Calculated properties

PBEsol run on HfRh3Ge2 in P63/mmc (remark: without LO-TO splitting) finished: highest Γ-point phonon frequency = 254 1/cm
PBEsol run on Ca₄GeS₅ (100) surface in I4, No. 79, slab thickness = 13.3 Å finished: surface formation energy = 0.60 J/m2
r²SCAN+rVV10 run on Ta₂Ni₃ (110) surface in P4/nmm, No. 129, slab thickness = 6.6 Å finished: work function φ = 4.77 eV
PBEsol run on BaZnP (110) surface in C2/m, No. 12, slab thickness = 11.7 Å finished: theoretical bandgap = 0.23 eV